DFT results

With DFT (r2SCAN), we obtain for cubic TaMnFe4 in F-43m, #216 a volume per atom of 13.0 Å^3/atom. Calculations on tetragonal Ca2Pd4Ge3Sb in P-4m2, #115 with DFT (r2SCAN) yield a volume per atom of 19.8 Å^3/atom. Calculations on Li3CrU3S8 in R-3m with DFT (r2SCAN) yield a volume per atom of 21.4 Å^3/atom. With r²SCAN+rVV10, we obtain for tetragonal BaCu2Bi2 in P4/nmm, #129 a volume per atom of 25.1 Å^3/atom. With DFT (r2SCAN), we obtain for cubic W6Ni6C in Fd-3m, #227 a volume per atom of 12.2 Å^3/atom. Calculations on rhombohedral SrPtZnAl in R3m, #160 with DFT (r2SCAN) yield a volume per atom of 22.8 Å^3/atom. Calculations on Rb4P2Se9 in C2/c with r²SCAN+rVV10 yield a volume per atom of 32.0 Å^3/atom. With r²SCAN+U, we obtain for triclinic Ac5W2O12 in P1, #1 a volume per atom of 17.0 Å^3/atom.